Simulation summary

Sr2Li2CoO2S2 in I4/mmm / DFT-r2SCAN / average volume per atom 16.1 Å^3/atom